Calculated properties

With DFT-r2SCAN, we obtain for Pd8AgSi2 in Immm a mean Pd Bader volume of 15.8 Å^3, a mean Ag Bader volume of 14.8 Å^3 and a mean Si Bader volume of 11.0 Å^3.
Calculations on the barium strontium niobium oxide Ba2SrNb5O15 in P4/mbm with DFT-r2SCAN yield a mean Ba Bader volume of 23.5 Å^3, a mean Sr Bader volume of 15.5 Å^3, a mean Nb Bader volume of 9.1 Å^3 and a mean O Bader volume of 13.8 Å^3.
Calculations on YMg7 intermetallic in I4/mmm with DFT-r2SCAN yield a mean Y Bader volume of 22.9 Å^3 and a mean Mg Bader volume of 24.1 Å^3.
Calculations on Cs3Ac3ThSe8 in R-3m with r²SCAN+rVV10 yield a mean Cs Bader volume of 40.0 Å^3, a mean Ac Bader volume of 26.4 Å^3, a mean Th Bader volume of 22.4 Å^3 and a mean Se Bader volume of 42.6 Å^3.